DFT results

[transition-state theory on r2SCAN+rVV10] silicon (100)-(2×1) surface, dimer dangling bonds each saturated by one H, reaction Si-H* + SiHCl3 → Si-SiHCl2* + HCl (ligand exchange on a hydrogen-ended surface), 1.18 nm² cell (remark: not checked against measurements): log10 of the rate constant in s⁻¹ from the adsorbed state at 300 °C = -3.8, log10 of the rate constant in s⁻¹ from the adsorbed state at 400 °C = -1.3
[transition-state theory on rev-vdW-DF2//r2SCAN+rVV10] Si(001)-(2×1):H with one Ge atom immediately below the reaction site, which is itself not part of the H coverage, reaction Cl* + H* → HCl(g) (recombinative desorption) at neighbouring atoms of two dimers in one row (Si-Cl and Si-H), 2.36 nm² cell (remark: r2SCAN+rVV10 missed its lab check on barriers; the products lie above the transition state): log10(k/s⁻¹) at 400 °C = -6.4, log10(k/s⁻¹) at 600 °C = -1.7, log10(k/s⁻¹) at 800 °C = 1.2, log10(k/s⁻¹) at 1000 °C = 3.2
[transition-state theory on HSE06-D3(BJ)//r2SCAN+rVV10 with a ωB97M-V cluster correction] α-cristobalite SiO₂(101) surface with a coverage of 4.9 F/nm², etch step (*O)3SiF + HF(g) + H2O(g) → (*O)2SiF2 + *OH + H2O(g) (HF breaking the Si-O back bond, with H2O as the proton's relay), 1.63 nm² cell (remark: r2SCAN+rVV10 missed its lab check on barriers; a lower path may exist): log10 of the rate constant in s⁻¹ for reaction from the adsorbed state at 25 °C = -5.2, log10 of the rate constant in s⁻¹ for reaction from the adsorbed state at 250 °C = 1.7, log10 of the rate constant in s⁻¹ for reaction from the adsorbed state at 600 °C = 5.3
[transition-state theory on rev-vdW-DF2//r2SCAN+rVV10] clean silicon (001) 2×1 surface with one carbon atom in the nearest like top-layer site not bonded to the site, reaction SiH2Cl2(g) → SiHCl2* + H* (dissociative adsorption) at the two atoms of one dimer (bare Si and bare Si), 2.36 nm² cell (remark: r2SCAN+rVV10 missed its lab check on barriers): log10 of the rate constant in s⁻¹ from the adsorbed state at 800 °C = 10.5, log10 of the rate constant in s⁻¹ from the adsorbed state at 1000 °C = 10.7
[transition-state theory on r2SCAN+rVV10] hydroxylated monoclinic HfO2(-111), with 2.3 terminal OH and 2.3 bridging OH per nm², reaction O-H* + Hf(OiPr)4 → O-Hf(OiPr)3* + iPrOH (first ligand exchange), 1.31 nm² cell (remark: this method missed its lab check on barriers; the products lie above the transition state): log10 of the rate constant in s⁻¹ from the adsorbed state at 100 °C = 5.5, log10 of the rate constant in s⁻¹ from the adsorbed state at 200 °C = 7.1, log10 of the rate constant in s⁻¹ from the adsorbed state at 300 °C = 8.0, log10 of the rate constant in s⁻¹ from the adsorbed state at 400 °C = 8.7
[transition-state theory on rev-vdW-DF2//r2SCAN+rVV10] otherwise clean Ge(001)-2×1 with in-plane strain ε∥ = −1.5%, reaction SiH2* → SiH* + H* (decomposition of an adsorbed fragment; the group's H moves to a surface Ge atom that is two bonds from its site) bridging the two atoms of one dimer (Ge and Ge), 2.48 nm² cell (remark: r2SCAN+rVV10 missed its lab check on barriers): log10(k/s⁻¹) at 300 °C = 3.4, log10(k/s⁻¹) at 400 °C = 4.8, log10(k/s⁻¹) at 500 °C = 5.8
[transition-state theory on rev-vdW-DF2//r2SCAN+rVV10] clean β-Ga₂O₃(010) surface, ligand transfer O* + SiF4 → O-SiF3* + F*, which hands F to a top Ga atom (originally bonded to 3 O), 1.37 nm² cell (remark: not checked against measurements; a higher saddle may lie on the way; the saddle covers only a later part of the step; the surface is metastable, as it has a lower form): log10 of the rate constant (s⁻¹) from the adsorbed state at 150 °C = 11.3, log10 of the rate constant (s⁻¹) from the adsorbed state at 250 °C = 11.6, log10 of the rate constant (s⁻¹) from the adsorbed state at 350 °C = 11.8
[transition-state theory on r2SCAN+rVV10] m-ZrO₂(1̄11) surface hydroxylated with 4.5 bridge-bonded OH per nm², reaction O-H* + O-Hf(NMe2)3* → (O)2Hf(NMe2)2* + HNMe2 (later ligand exchange; following O-H* + Hf(NMe2)4 → O-Hf(NMe2)3* + HNMe2; the grafted Hf is bonded to two O of the surface), 1.33 nm² cell (remark: this method missed its lab check on barriers; may be largely strain): log10(k/s⁻¹) at 100 °C = -1.9, log10(k/s⁻¹) at 200 °C = 1.2, log10(k/s⁻¹) at 300 °C = 3.3, log10(k/s⁻¹) at 400 °C = 4.7
[transition-state theory on r2SCAN+rVV10] Ir(111) surface, no adsorbates or surface termination groups, reaction Co(C5H5)(CO)* → Co(C5H5)* + CO* (further dissociation; following CoCp(CO)2 → Co(C5H5)(CO)* + CO*; the grafted Co is bonded to three Ir of the surface), 1.02 nm² cell (remark: not checked against measurements; a structure isn't fully relaxed; other bonds change too; the saddle may be that of another motion): log10 k_IS→TS (k in s⁻¹, IS = start of the path) at 100 °C = 11.1, log10 k_IS→TS (k in s⁻¹, IS = start of the path) at 200 °C = 11.5, log10 k_IS→TS (k in s⁻¹, IS = start of the path) at 300 °C = 11.7, log10 k_IS→TS (k in s⁻¹, IS = start of the path) at 400 °C = 11.9
[transition-state theory on r2SCAN+rVV10] bare Cu2O(111), reaction HfCl4 → HfCl3* + Cl* (dissociative adsorption), 1.24 nm² cell (remark: this method missed its lab check on barriers; the reference surface relaxed to a lower form): log10 of the rate constant in s⁻¹ from the adsorbed state at 100 °C = 9.4, log10 of the rate constant in s⁻¹ from the adsorbed state at 200 °C = 10.3, log10 of the rate constant in s⁻¹ from the adsorbed state at 300 °C = 10.8, log10 of the rate constant in s⁻¹ from the adsorbed state at 400 °C = 11.2
[transition-state theory on HSE06-D3(BJ)//r2SCAN+rVV10] (010) surface of YF₃, ligand transfer F* + Hacac → acac* + HF, which hands acac to a top Y atom (originally bonded to 8 F), 1.66 nm² cell (remark: r2SCAN+rVV10 missed its lab check on barriers; the products lie above the transition state): log10 of the rate constant (s⁻¹) from the adsorbed state at 150 °C = 6.5, log10 of the rate constant (s⁻¹) from the adsorbed state at 250 °C = 7.6, log10 of the rate constant (s⁻¹) from the adsorbed state at 350 °C = 8.3
[transition-state theory on rev-vdW-DF2//r2SCAN+rVV10] β-Si₃N₄(0001) surface with 6.0 NH₂/nm² and 6.0 NH/nm², reaction N-H* + SiCl4 → N-SiCl3* + HCl (first ligand exchange), 1.50 nm² cell (remark: r2SCAN+rVV10 missed its lab check on barriers; a lower path may exist): log10 of the rate constant in s⁻¹ from the adsorbed state at 300 °C = 10.9, log10 of the rate constant in s⁻¹ from the adsorbed state at 400 °C = 11.2
[transition-state theory on rev-vdW-DF2//r2SCAN+rVV10] Mo(110) with 0.9 F/nm² on the terrace, etch step *Mo + *F → MoF(g) (the Mo is an adatom, and takes F from the terrace), 1.12 nm² cell (remark: not checked against measurements; a higher saddle may lie on the way; the products lie above the transition state): log10(k/s⁻¹) for barrier crossing at 25 °C = 6.1, log10(k/s⁻¹) for barrier crossing at 250 °C = 9.1, log10(k/s⁻¹) for barrier crossing at 600 °C = 10.7
[transition-state theory on HSE06-D3(BJ)//r2SCAN+rVV10] F-terminated α-Al₂O₃(0001) (15.3 F/nm²), ligand transfer F* + Si(CH3)4 → CH3* + SiF(CH3)3, which hands CH3 to a top Al atom (originally bonded to 3 O and 3 F), 1.37 nm² cell (remark: r2SCAN+rVV10 missed its lab check on barriers; a surface atom is also pulled from its site): log10 of the rate constant (s⁻¹) from the adsorbed state at 150 °C = -27.9, log10 of the rate constant (s⁻¹) from the adsorbed state at 250 °C = -20.0, log10 of the rate constant (s⁻¹) from the adsorbed state at 350 °C = -14.6
[transition-state theory on RPBE//r2SCAN+rVV10] otherwise clean (101̄0) surface of GaN subjected to −3.0% strain in the surface plane, reaction CH3* + H* → CH4(g) (recombinative desorption) at two bonded surface atoms (Ga-CH3 and N-H), 1.24 nm² cell (remark: r2SCAN+rVV10 missed its lab check on barriers): log10(k/s⁻¹) at 700 °C = 1.3, log10(k/s⁻¹) at 900 °C = 3.3, log10(k/s⁻¹) at 1100 °C = 4.8